Calculated properties

| formula | case | functional | remark | result |
|---|---|---|---|---|
| pristine (110) face of NiAl | ordered monolayer of the carboxylic acid C12H24O3 (R-COOH → RCOO* + ½ H2, R = 11-hydroxyundecyl) | r2SCAN+rVV10 on rev-vdW-DF2 geometries | not checked against measurements; a small difference, which magnifies errors | reaction energy per additional molecule as coverage goes from 3.46 to 4.33 nm⁻² (negative if favourable) -2.5 eV |
| bare (001)-oriented monoclinic HfO<sub>2</sub> surface | ordered monolayer of the phosphonic acid C7H9O3P (R-PO(OH)2 → RPO3H* + H*, R = benzyl, H* on a surface anion) | optB88-vdW on rev-vdW-DF2 geometries | not checked against measurements; the surface may rebuild to a lower form; a small difference, which magnifies errors; at one density or more, includes a rearrangement of the surface; at one density or more, protons moved, so the layer isn't quite the equation's product | reaction energy per additional molecule as coverage goes from 2.53 to 3.79 nm⁻² (negative if favourable) -3.2 eV |
| bare GeO<sub>2</sub>(110) in the rutile structure | ordered monolayer of the amine C8H19N (R-NH2 → RNH2*, R = octyl) | r2SCAN+rVV10 on rev-vdW-DF2 geometries | not checked against measurements; sensitive to the slab's thickness; a small difference, which magnifies errors | reaction energy per additional molecule as coverage goes from 2.80 to 3.74 nm⁻² (negative if favourable) -1.4 eV |
| bare α-Al2O3(1-102) | ordered monolayer of the carboxylic acid C7H6O2 (R-COOH → RCOO* + H*, R = phenyl, H* on a surface anion) | optB88-vdW on rev-vdW-DF2 geometries | not checked against measurements; a small difference, which magnifies errors | reaction energy per additional molecule as coverage goes from 2.74 to 4.11 nm⁻² (negative if favourable) -3.8 eV |
| bare Pd(111) | ordered monolayer of the phosphonic acid C18H39O3P (R-PO(OH)2 → RPO3H* + ½ H2, R = octadecyl) | rev-vdW-DF2 | not checked against measurements; r2SCAN+rVV10's magnetism here may be an artefact; a small difference, which magnifies errors; at one density or more, without spin, though the layer may be magnetic | reaction energy per additional molecule as coverage goes from 3.81 to 4.36 nm⁻² (negative if favourable) -1.8 eV; reaction energy per additional molecule as coverage goes from 4.36 to 5.09 nm⁻² (negative if favourable) -1.0 eV |
| bare tetragonal SrTiO3(001), SrO-ended | ordered monolayer of the phosphonic acid C8H19O3P (R-PO(OH)2 → RPO3H* + H*, R = octyl, H* on a surface anion) | optB88-vdW on rev-vdW-DF2 geometries | not checked against measurements; a small difference, which magnifies errors | reaction energy per additional molecule as coverage goes from 3.30 to 4.95 nm⁻² (negative if favourable) -3.3 eV |
| bare TiO<sub>2</sub>(110) in the rutile structure | ordered monolayer of the alcohol C12H26O (R-OH → RO* + H*, R = dodecyl, H* on a surface anion) | rev-vdW-DF2 | not checked against measurements; sensitive to the slab's thickness; a small difference, which magnifies errors; at one density or more, protons moved, so the layer isn't quite the equation's product | reaction energy per additional molecule as coverage goes from 2.61 to 3.49 nm⁻² (negative if favourable) -2.5 eV |
| bare β-Ga2O3(010) | ordered monolayer of the phosphonic acid C10H6F17O3P (R-PO(OH)2 → RPO3H* + H*, R = 1H,1H,2H,2H-perfluorodecyl, H* on a surface anion) | BEEF-vdW on rev-vdW-DF2 geometries | not checked against measurements; the uncoated surface has a lower, rebuilt form; a small difference, which magnifies errors; at one density or more, protons moved, so the layer isn't quite the equation's product; at one density or more, includes a rearrangement of the surface | reaction energy per additional molecule as coverage goes from 1.46 to 2.91 nm⁻² (negative if favourable) -3.5 eV |